Computed values

| Crystal | Symmetry | Case | Functional | Calculated VBM–CBM gap [eV] |
|---|---|---|---|---|
| Ca2ZnSb2 | C2/m | ε_biax = -1% in the (010) plane | GGA-PBEsol | 0.00 |
| NaBaAgTiS4 | I-4 | - | HSE06 hybrid DFT | 2.06 |